DFT results

Task: estimate the DFT-PBEsol result for Zn₂SeTe in R3̄m, No. 166.
Answer: mean density of states in a window of roughly ±0.2 eV centred on E_F 0.314 states/eV per atom and mean Fermi speed 6.305 10⁵ m/s

Task: estimate the PET-MAD-S 1.6 (machine-learned potential) result for YScAl₄N₆ in Cm, No. 8 (-0.75% biaxial strain in the (001) plane).
Answer: ΔE vs. the undeformed cell 1.087 meV atom⁻¹ and mean biaxial stress (tension positive) -2.420 GPa

Task: estimate the PET-OMat-S (machine-learned potential) result for Y₃GaAl₂N₆ in P3m1, No. 156.
Answer: volume per atom 15 Å3/atom

Task: estimate the DFT-r2SCAN result for Ti₃SiO₈ in C2/m, No. 12.
Answer: volume per atom 10 Å3/atom

Q: What does DFT-PBEsol give for BaCaHf2O6 in I-42m?
A: The m_h* (harmonic average over directions) is 1.232 m_0.

Q: What does DFT-PBE give for a 2D slab of Ni₂SeTe?
A: The mean density of states in a window of roughly ±0.2 eV centred on E_F is 0.907 states/eV per atom.

Q: What does HSE06@PBE give for SnPbSi₂O₈ in Imm2, No. 44?
A: The calculated direct gap E_g,dir is 3.032 eV.

Task: estimate the rev-vdW-DF2 result for HfPtSSe3 in P3m1.
Answer: ΔE_f -1.0 eV/atom